Simulation summary

[r2SCAN meta-GGA] Ta6CrRh (space group I4/mmm, tetragonal): plasma frequency = 5.09 eV, rms Fermi velocity = 5.32 ×10⁵ m/s, resistivity times mean free path = 11.4 ×10⁻¹⁶ Ω m², lowest plasma frequency = 3.62 eV, highest plasma frequency = 5.69 eV, resistivity times mean free path along best axis = 9.18 ×10⁻¹⁶ Ω m²
[r2SCAN+rVV10] EuSnI4 (space group C2/m, monoclinic): mean electron mass = 0.47 m_e
[r2SCAN meta-GGA] Mg3Ag7Ga2 (space group I4/mmm, tetragonal): reflectance (450 nm) = 68 %, reflectance (550 nm) = 76 %, reflectance (633 nm) = 75 %, reflectance (650 nm) = 75 %
[r2SCAN meta-GGA] La3Rh9Sn3Si2 (space group P-62m): energy of formation = -0.85 eV/atom
[r2SCAN meta-GGA] YBiTeO6 (space group P-31c, trigonal): electron density of states mass = 0.77 m_e, effective density of conduction states at 300 K = 1.7e+19 per cm³, distance to the next conduction band = 1.00 eV, hole mass = 0.63 m_e, hole density of states mass = 0.61 m_e, effective density of valence states at 300 K = 1.2e+19 per cm³
[r2SCAN + SOC] YIn3Se4 (space group R-3m): r2SCAN gap with the coupling = 0.16 eV
[r2SCAN meta-GGA] Cu3SiSe2S2 (space group C2, monoclinic): colour CIELAB (L*) = 48, colour CIELAB (a*) = 0.00, colour CIELAB (b*) = -12, colour CIELAB (C*) = 12
[r2SCAN meta-GGA] Y3Mg3PdGa2 (space group P-62m, hexagonal) (remark: metallic, and in good metals electrons carry most of the heat): bulk over shear modulus = 1.63, longitudinal sound speed = 5.05 km/s, transverse sound speed = 2.94 km/s, mean sound speed = 3.26 km/s, Debye temperature = 345 K, minimum lattice thermal conductivity = 0.77 W/(m K)
[r2SCAN+rVV10] La3Se4 (space group I-43d) (remark: metallic, and in good metals electrons carry most of the heat): electronic thermal conductivity by Wiedemann Franz at 300 K (r2SCAN) = 2.1 W/(m K), bulk over shear modulus = 2.62, longitudinal sound speed = 4.08 km/s, transverse sound speed = 2.05 km/s, mean sound speed = 2.30 km/s, Debye temperature = 230 K, minimum lattice thermal conductivity = 0.51 W/(m K); vs observed: Debye temperature = 195 K (calorimetric)
[r2SCAN + SOC] MgMn5S8 (space group I-4m2): magnetic anisotropy constant = -0.73 MJ/m³, magnetic anisotropy energy = -0.24 meV per magnetic atom, spin magnetisation = 0.21 T
[r2SCAN meta-GGA] K3ScTa2O8 (space group P-3m1, trigonal): hole mass (in the ab plane) = 3.2 m_e, hole mass (along c) = 3.6 m_e
[r2SCAN+rVV10] C22H12S (space group P21): energy of formation = 0.03 eV/atom